{"formula": "In3Al4P3As4", "sg": "R3m", "case": "P = 1.5 GPa", "xc": "PBEsol", "(V − V0)/V0 [%]": -2.058}
{"formula": "Ag2In", "sg": "P63/mmc", "case": "on the lattice of Cu2In", "xc": "PBE", "density of states N(E) averaged over approximately EF ± 0.2 eV [states/eV per atom]": 0.171}
{"formula": "Sn2SiGeSe8", "case": "nanosheet, biaxial in-plane strain ε = +1.2%", "xc": "HSE06", "ionization potential (IP) [eV]": 6.39}
{"formula": "MgCu4S4Se", "sg": "R3m", "xc": "PBEsol", "density [g/cm³]": 4.364, "average nearest-neighbor distance [Å]": 2.249, "unit-cell parameter a [Å]": 3.704, "c-axis length [Å]": 46.65, "average distance from the Cu site to its 4 nearest neighbors [Å]": 2.269}